compound	symmetry	case	functional	result
Al2Ga2InP5	R3m	-	DFT (PBE)	calculated lowest direct bandgap 1.072 eV
BrNW	P-6m2	-	rVV10	calculated energy gap 0.0 eV
C2GeMn6Zn	P4/mmm	+1% uniaxial strain along [001]	DFT (PBE)	calculated energy gap 0.0 eV
body-centered cubic Al	-	-	MACE-MPA-0 (machine-learned potential)	total energy with respect to the face-centered cubic phase 87.39 meV atom⁻¹
B3Ni17Pr2	R-3m	-	DFT (PBE)	formation energy from the elements -0.1 eV atom⁻¹
InMg2O6V	Cc	-	WC	calculated energy gap 2.2 eV
Ge4ScV	F222	-	rSCAN	mean density of states in a window of roughly ±0.2 eV centred on E_F 0.391 states/eV per atom
CuGaO8W2	P2	-1.5% biaxial strain in the (001) plane	DFT (PBE)	calculated energy gap 0.6 eV